First-principles data

Compound; Symmetry; System; Functional; Result
ordered Ta0.5Nb0.5N; P-6m2, #187; -; DFT-PBEsol; "lattice constant a 2.930 Å; lattice constant c 5.731 Å; density 11.76 g/cm³; mean distance to the nearest neighbour 2.215 Å; mean distance from N to its 6 nearest neighbours 2.217 Å"
ZrCl; -; sheet, two layers, turned 180°, Cl over Cl; PBE+D3(BJ); "lattice constant a 3.395 Å; mean distance to the nearest neighbour 2.623 Å; height between the outermost atoms 15.18 Å; spacing of the two layers' centres 9.319 Å"
In1 S1; -; sheet, two layers, turned 180°, S over a hollow; PBE+D3(BJ); "lattice constant a 3.875 Å; mean distance to the nearest neighbour 2.534 Å; height between the outermost atoms 13.20 Å; spacing of the two layers' centres 8.020 Å"
InPN2; -; sheet; PBE+D3(BJ); "lattice constant a 2.993 Å; mean distance to the nearest neighbour 1.812 Å; height between the outermost atoms 3.722 Å"